| Formula | Symmetry | Theory | off-diagonal share of the phonon thermal conductivity at 300 K (r2SCAN including dispersion interactions) [%] | Highest-to-lowest directional ratio of lattice thermal conductivity κl at 300 K obtained by solving the BTE with r2SCAN force constants | 300 K lattice thermal conductivity (LTC) in the lowest-κ direction from r2SCAN Boltzmann transport calculations [W/(m·K)] | r2SCAN+vdW average phonon linewidth-to-frequency ratio at 300 K [%] | Orientation-averaged phonon thermal conductivity at 300 K from r²SCAN Boltzmann transport calculations [W/(m·K)] |
|---|---|---|---|---|---|---|---|
| rhombohedral Al2S3 (aluminium sulfide) | R-3c | Boltzmann equation in r2SCAN+rVV10 | 4.21 | 1.37 | 9.95 | 1.1 | 11.19 |
| Rb2Zn5As4 | Cmcm | Boltzmann equation in r2SCAN+rVV10 | 16.41 | 1.42 | 1.33 | 4.2 | 1.69 |